Simulation summary

In<sub>2</sub>GaPAs<sub>2</sub> [Immm, orthorhombic], pressure: 1 GPa / DFT (LDA) / density of states within about 0.2 eV of the Fermi energy 0.523 states/eV per atom
CdSn<sub>2</sub>CuO<sub>4</sub> [Imm2, orthorhombic] / DFT (LDA) / density of states within about 0.2 eV of the Fermi energy 0.362 states/eV per atom / max. atomic spin moment m<sub>s</sub> 0.000 μB